Simulation summary

Calculations on KO₆V₃ [P1̄] with r2SCAN+U yield an energy of formation of -2.43 eV/atom.

Calculations on AlCu₂GaSe₄ [I4̄] with r²SCAN yield a net moment of 0.00 μB/atom.

With optB86b-vdW, we obtain for F₂P₂Sn [Pm] a volume of 18.7 Å³/atom.

Calculations on SnGe2O6 [P42/mnm] with GGA-PBEsol yield a volume of 10.3 Å³/atom.